Calculations on neutral interstitial oxygen in α-lead(IV) oxide (24-atom cell) with DFT-PBEsol yield a largest displacement of a host atom of 0.451 Å.

With DFT-PBEsol, we obtain for monoclinic ordered Sn1.5GeSi0.5N4 (space group Pm) an incompressibility of 137 GPa.

With DFT (LDA), we obtain for tetragonal Cl2 Mg1 Na4 Te2 (space group I4/mmm) an elastic constant C13 of 17.14 GPa, an elastic constant C33 of 54.55 GPa, an elastic constant C44 of 13.39 GPa, a Hill-averaged Poisson ratio of 0.272, a polycrystalline longitudinal sound velocity of 4.087 km s⁻¹ and an isotropic aggregate V_S of 2.287 km s⁻¹.

With PW91+U, we obtain for rutile titania (space group P42/mnm) (under -1% of biaxial strain in the (001) plane) a calculated max. energy gap near E_F of 2.252 eV and a calculated ε(lowest unoccupied) − ε(highest occupied) of 2.252 eV. In experiments on unstrained TiO2 (rutile, P42/mnm), the band gap is 3.0 eV.

With DFT-PBEsol, we obtain for monoclinic Cd1 In2 (001) (space group C2/m) (15.2 Å film) a work function of 3.94 eV.

Calculations on an isolated sheet of orthorhombic ordered W0.5Mo0.5Se2 (space group Pmmn) (5 layers) with rev-vdW-DF2 yield an electron affinity (EA) of 4.25 eV.

Calculations on α-quartz silicon dioxide with DFT-PBE yield a unit-cell parameter a of 5.025 Å, a c of 5.519 Å, a crystal density of 2.480 g/cc, a mean nearest-neighbour (NN) spacing of 1.636 Å and a closest atom–atom distance of 1.636 Å. In experiments on it, a = 4.9, c = 5.397 Å (α-quartz, single crystal) and the density is 2.6 g/cm³ (quartz, citrine variety).

With DFT-PBEsol, we obtain for a (110) slab of Pt1 Sc2 Zn1 (about 9 Å thick, with Ta for the outermost Sc) a work function of 4.36 eV.

Calculations on a chlorine dopant on a selenium site (next to 3 Sc) in trigonal Nb1 S2 Sc1 Se2 (space group P3m1) (12.5% Cl) with PBE+D3(BJ) yield a relative variation of the volume per atom of 1.244 %.

Calculations on a phosphorus dopant on a carbon site (site 4 of 5) in trigonal silicon carbide (SiC) (space group P3m1) (1 in 20) with revPBE yield a calculated max. energy gap near E_F of 0.946 eV and a calculated ε(lowest unoccupied) − ε(highest occupied) of 0.000 eV. Measurements on undoped SiC (2H, P63mc) find a band gap of 3.33 eV (indirect).

With HSE06@PBE, we obtain for rhombohedral Ga1 In1 O3 (0001) (space group R-3) (4.7 Å film) an ionization potential (IP) of 6.51 eV.

Calculations on an isolated sheet of trigonal Al2 Ge1 I2 Pb1 (space group P3m1) (2 layers) with PBE+D3 yield a DOS near E_F (about ±0.2 eV) of 0.348 states/eV per atom.

Calculations on the (11-20) surface of InAlSb2 (space group R3m) (4.5 Å film) with DFT-PBE yield a mean nearest-neighbour (NN) spacing of 2.701 Å, a z_max − z_min of the slab's atomic positions of 3.079 Å and a closest atom–atom distance of 2.649 Å.

With DFT-PBEsol, we obtain for hexagonal close-packed magnesium metal an out-of-plane (c-axis) ρλ product of 8.912 10⁻¹⁶ Ω m².

Calculations on orthorhombic C3 Hf2 Zr1 (001) (space group Immm) (9.8 Å film) with DFT-PBEsol yield a DOS near E_F (about ±0.2 eV) of 0.331 states/eV per atom.

With DFT (LDA), we obtain for the (010) surface of BaSrCuO3 (space group Imm2) (6.0 Å film) a mean nearest-neighbour (NN) spacing of 2.100 Å, a z_max − z_min of the slab's atomic positions of 3.945 Å and a closest atom–atom distance of 1.855 Å.

Calculations on Ti6C5N (space group C2/m) with PET-OMAD-S (machine-learned potential) yield a formation energy per atom of -1.13 eV atom⁻¹.

Calculations on monoclinic Mo2 O7 S1 V1 W1 (space group Cm) with rVV10 (remark: doubtful) yield a DOS near E_F (about ±0.4 eV) of 0.201 states/eV per atom.

Calculations on monoclinic Al1 As1 Ga1 In1 Sb2 (space group Cm) with DFT-PBE yield a ΔH_mix relative to Ga2AlAsSb2 (Cm) and In2AlAsSb2 (Cm) of -4.886 meV per atom.

With DFT-PBEsol, we obtain for EuGe2-type calcium disilicide (11-20) (space group P-3m1) (9.7 Å film) a DOS near E_F (about ±0.2 eV) of 0.270 states/eV per atom.

Calculations on a (100) film of KMgBi (about 7 Å thick (on the ordered crystal's own axes), with Tl for the outermost K) with DFT-PBEsol yield a calculated E_g of 0.25 eV.

With DFT-PBE, we obtain for rhombohedral C1 Sc2 Se1 (11-20) (space group R3m) (5.7 Å film) an ionization potential (IP) of 3.65 eV.

Calculations on trigonal Pb3 S1 Te2 (10-10) (space group P-3m1) (11.7 Å film) with HSE03 yield a calculated E_g of 0.74 eV.

With DFT-PBE, we obtain for half-Heusler titanium cobalt antimonide (110) (10.4 Å film) a calculated min. direct gap of 0.215 eV.

Calculations on orthorhombic Al2 As2 Ga1 P1 (space group Imm2) with PET-OMat-S (machine-learned potential) yield a volume of 22.7 Å³/atom.

Calculations on cubic Fe4 Li1 Mg1 O8 (space group F-43m) with DFT (r2SCAN) (remark: not the ground state) yield a DOS near E_F (about ±0.4 eV) of 0.312 states/eV per atom, a DOS spin polarization near E_F of 80.60 % and a largest atomic spin magnetic moment of 4.002 μ_B.

Calculations on a selenium dopant on a bromine site in rhombohedral silver sulfide bromide (Ag3SBr) (space group R3) (14.3% Se) with DFT (r2SCAN) yield a unit-cell parameter a of 6.758 Å, a c of 8.413 Å, a mean dopant–neighbour distance over the 6 closest atoms of 2.772 Å and a relative variation of the volume per atom of -0.805 %.

Calculations on NaCl-type sodium bromide (110) (12.5 Å film) with DFT (r2SCAN) yield a calculated E_g of 4.48 eV. Measurements on bulk NaBr (NaCl structure, Fm-3m) find a band gap of 7.5 eV (approximate value).

Calculations on a sheet of CdFeCl4 (space group C2/m) (1 layer) with rev-vdW-DF2 yield a mean nearest-neighbour (NN) spacing of 2.506 Å, a distance between the outermost atomic planes of 2.877 Å, a unit-cell parameter a of 3.644 Å and a unit-cell parameter b of 6.493 Å.

Calculations on monoclinic Ag3 Au2 Ni3 Sn4 (space group P2/m) with BLYP yield a calculated E_g of 0.00 eV.

Calculations on Hf2TaNbC4 (space group C2/m) with SevenNet-l3i5 (machine-learned potential) yield a G_Hill of 167.2 GPa, a polycrystalline Young's modulus (Hill) of 417.5 GPa and a Hill-averaged Poisson ratio of 0.249.

With MACE-MPA-0 (machine-learned potential), we obtain for YScO3 (space group P3m1) a volume of 12.7 Å³/atom.